Computed values

According to rev-vdW-DF2, *CCHCHCHC(C)O + *O → *CCHCHCC(C)O + *OH on Ir(211) (remark: this method missed its lab check) has a barrier height from the separately adsorbed reactants of 1.70 eV.
At the LAK on r2SCAN geometries level, an O atom (bonded to 1 Ga and 2 Zn; 4.00 Å from the defect) at an O vacancy holding one H (charge -1; as H on metal; the missing O was bonded to 1 Ga and 2 Zn; nearest metals Ga at 1.7 Å, Zn at 1.9 Å, Zn at 2.1 Å, Ga at 3.2 Å and Ga at 3.6 Å) in non-crystalline InGaZnO4 (remark: such values missed their lab check; a learned potential made the glass; it may ionize in a larger cell; metals trap two of the electrons, and in HSE06 such forms are almost never as stable as charge +1) shows an electric quadrupole coupling constant C_Q of the O-17 nucleus of 5.05 MHz.
According to HISS, a-In-Ga-Zn-O (In:Ga:Zn = 1:1:2) containing an H_i defect (162-atom model no. 2) (remark: a learned potential made the glass; the activation energy is too high, to judge by measurements) has a percolation barrier for migration, referenced to the deepest site, charge +1 of 1.38 eV.
At the ωB97M-V//ωB97X-D3(BJ) level, the gas-phase silylation WO2Cl2 + SiH4 → WO2(SiH3)Cl + HCl shows an Eckart tunnelling correction κ for the highest-energy TS at 100 °C of 1.3, an Eckart tunnelling correction κ for the highest-energy TS at 200 °C of 1.2, an Eckart tunnelling correction κ for the highest-energy TS at 300 °C of 1.1 and an Eckart tunnelling correction κ for the highest-energy TS at 400 °C of 1.1.
According to transition-state theory on PBE0-D3(BJ), the gas-phase reaction Ru(EtCp)Me(CO)2 + SiH4 → Ru(EtCp)H(CO)2 + SiH3Me (remark: not checked against measurements; oxidative addition wasn't searched) has a base-10 logarithm of the per-molecule reaction rate in s⁻¹ at 200 °C and p(co-reactant) = 100 Pa of -20.2, a base-10 logarithm of the per-molecule reaction rate in s⁻¹ at 300 °C and p(co-reactant) = 100 Pa of -16.3 and a base-10 logarithm of the per-molecule reaction rate in s⁻¹ at 400 °C and p(co-reactant) = 100 Pa of -13.5.
According to ωB97M-V/SMD//B3LYP-D4 with 12 explicit outer waters, the formation of [Sb(C6H6O7)(OH)(H2O)] and H2O from [Sb(OH)3] and C6H8O7 in aqueous solution (ligand, in any protonation state: citrate) (remark: not checked against measurements, and ωB97M-V/SMD's mean absolute error on binding constants is 1.8 log units) has a log K at 25 °C of 5.8 and a Δ_rG⦵(25 °C) of -32.9 kJ mol⁻¹.
According to DFT-r2SCAN, the (111) coherent twin boundary in gallium monoarsenide [F-43m] (rotation twin, stretched equally by 2% along both in-plane directions) (remark: not checked against measurements) has a planar fault energy of 32.6 mJ/m².
According to transition-state theory with Eckart tunneling on ωB97M-V//ωB97X-D3(BJ), the gas-phase oxidative addition of SiH4 to PtCl2(CO)2 to form PtH(SiH3)Cl2(CO)2 (remark: this method missed its lab check on rates; may be far slower at low pressure) has a decadic logarithm of the fraction of reactive collisions in the infinite-pressure limit at 100 °C of -14.5, a decadic logarithm of the fraction of reactive collisions in the infinite-pressure limit at 200 °C of -12.1, a decadic logarithm of the fraction of reactive collisions in the infinite-pressure limit at 300 °C of -10.5 and a decadic logarithm of the fraction of reactive collisions in the infinite-pressure limit at 400 °C of -9.4.
According to rev-vdW-DF2, an epitaxial Ru film lattice-matched in plane to single-layer MoS2 (remark: the same calculation in r2SCAN+rVV10 missed its lab check on wetting) has a wetting energy per atom for monolayer 1 (relative to unstrained bulk metal, negative if wetting is favorable) of 2.53 eV, an energy cost per atom of growing monolayer 2 from strain-free bulk metal of 0.99 eV, an energy cost per atom of growing monolayer 3 from strain-free bulk metal of 0.84 eV, a change in surface energy on adding the first monolayer, relative to the bulk metal of 4.66 J m-2 and an E_b per atom at 1 ML vs. free atoms (positive = bound) of 4.63 eV.
At the transition-state theory on optB88-vdW//r2SCAN+rVV10 level, the reaction [C6H13S]* + Hf(NMe2)4 → NMe2* + [C6H13S]Hf(NMe2)3 (Hf(NMe2)4 = tetrakis(dimethylamido)hafnium) at a full inhibitor layer of hexanethiol (bound by HexSH + OH* → C6H13S* + H2O; 4.2 per nm²), less one molecule per cell, on amorphous HfO2 with 6.7 OH/nm² (A = 1.19 nm², P = 10 Pa) (remark: not checked against measurements; from a constrained structure, not a true saddle; in the adsorbed product the ligand only bridges to the surface; one patch of a glass that a learned potential made; the constraint may raise the top; the separated products may be too high; with estimated vibrations) shows a lg(r_net / s⁻¹) per site, competing pathways excluded, T = 150 °C of -8.9, a lg(r_net / s⁻¹) per site, competing pathways excluded, T = 250 °C of -8.3 and a lg(r_net / s⁻¹) per site, competing pathways excluded, T = 350 °C of -7.8.
At the ωB97M-V//ωB97X-D3(BJ) level, the gas-phase ion-pair formation e⁻ + AgCl(PMe3) → AgCl⁻ + PMe3⁺ + e⁻ (remark: not checked against measurements) shows a reaction threshold energy from thermochemistry at 0 K of 8.13 eV.
At the HSE06 on r2SCAN geometries level, a Ga atom (with a share of the trapped electrons; neighbours O at 1.85, 1.93, 2.04 and 2.12 Å; nearest metal Ga at 2.48 Å; 2.69 Å from the defect) at interstitial H (charge -1; as a hydroxyl; nearest metals Ga at 2.4 Å, Ga at 2.7 Å, Ga at 3.6 Å, Ga at 3.7 Å and Ga at 3.7 Å) in non-crystalline Ga2O3 (remark: such values missed their lab check; a learned potential made the glass; metals trap two of the electrons, and in HSE06 such forms are almost never as stable as charge +1) shows a ⁷¹Ga QCC (C_Q) of -16.8 MHz and an electric field gradient asymmetry parameter of 0.86.